monoclinic Ba3Fe2O8 (space group C2/m) by r2SCAN+U => electron density of states mass 3.1 m_e, effective density of conduction states at 300 K 1.3e+20 per cm³, distance to the next conduction band of its spin 0.40 eV, hole mass 2.1 m_e, hole density of states mass 2.4 m_e, effective density of valence states at 300 K 9.1e+19 per cm³